Calculated properties

At the ωB97M-V//ωB97X-D3(BJ) level, the gas-phase dissociative ionization e⁻ + SiMe(NH2)3 → Si(NH2)3⁺ + CH3 + 2 e⁻ (remark: not checked against measurements) shows a thermodynamic energy threshold E_thr at 0 K of 9.32 eV.
According to r²SCAN-D4//ωB97X-D3(BJ), the gas-phase dissociative electron attachment e⁻ + Hf(OMe)3(SMe) → Hf(OMe)2(SMe) + OCH3⁻ (remark: not checked against measurements) has a thermodynamic energy threshold E_thr at 0 K of 3.58 eV.
At the ωB97M-V//ωB97X-D3(BJ) level, the gas-phase dissociative electron attachment e⁻ + PH2(SiMe3) → PH(SiMe3)⁻ + H (remark: not checked against measurements) shows a thermodynamic energy threshold E_thr at 0 K of 1.82 eV.
According to B2GP-PLYP-D3(BJ)//ωB97X-D3(BJ), the gas-phase ion-pair formation e⁻ + 1-C4F8 → CF3CF2CFCF⁺ (rearranged) + F⁻ + e⁻ (parent molecule: octafluoro-1-butene) (remark: not checked against measurements) has a thermodynamic energy threshold E_thr at 0 K of 9.47 eV.
According to B2GP-PLYP-D3(BJ)//ωB97X-D3(BJ), gas-phase negative ion formation via e⁻ + MoH2F3 → MoHF3⁻ + H (remark: not checked against measurements) has a thermodynamic energy threshold E_thr at 0 K of 0.23 eV.
According to r²SCAN-D4//ωB97X-D3(BJ), the TiFCl2 + Cl⁺ + 2e⁻ channel in the electron ionization of gas-phase TiFCl3 (remark: not checked against measurements) has a thermodynamic energy threshold E_thr at 0 K of 17.24 eV.
According to CCSD(T)//ωB97X-D3(BJ), the gas-phase ion-pair formation e⁻ + CHF=CH → C2HF⁺ + H⁻ + e⁻ (parent molecule: 2-fluorovinyl radical) (remark: not checked against measurements) has a thermodynamic energy threshold E_thr at 0 K of 12.50 eV.
According to r²SCAN-D4//ωB97X-D3(BJ), the gas-phase dissociative electron attachment e⁻ + TiCpH3 → TiCpH2 + H⁻ (remark: not checked against measurements) has a thermodynamic energy threshold E_thr at 0 K of 1.81 eV.
According to CCSD(T)//ωB97X-D3(BJ), the PI2 + O⁻ channel of DEA to gaseous POI2 (remark: not checked against measurements) has a thermodynamic energy threshold E_thr at 0 K of 3.42 eV.
At the CCSD(T)//ωB97X-D3(BJ) level, the gas-phase dissociative ionization e⁻ + Al(allyl)2 → Al(allyl) + allyl⁺ + 2 e⁻ (remark: not checked against measurements) shows a thermodynamic energy threshold E_thr at 0 K of 9.26 eV.
At the B2GP-PLYP-D3(BJ)//ωB97X-D3(BJ) level, the gas-phase dissociative electron attachment e⁻ + SiMe3(NMe2) → SiMe3⁻ + NMe2 (remark: not checked against measurements) shows a thermodynamic energy threshold E_thr at 0 K of 3.27 eV.
According to PBE0-D3(BJ)//ωB97X-D3(BJ), the ion-pair process e⁻ + SnF3(NH2) → [SnF3]⁻ + [NH2]⁺ + e⁻ (gas phase) (remark: not checked against measurements) has a thermodynamic energy threshold E_thr at 0 K of 10.06 eV.